First-principles data

monoclinic hafnium zirconate (HfZrO$_{4}$) (P2$_{1}$), $\mathrm{Bi_{Zr}}$ center, chemically ordered alloy; hybrid DFT (HSE06); nearest-neighbor Bi-O distance (charge state +1): 2.04 Å; off-center displacement of Bi (charge state +1): 0.05 Å; nearest-neighbor Bi-O distance (charge state -1): 2.18 Å; off-center displacement of Bi (charge state -1): 0.10 Å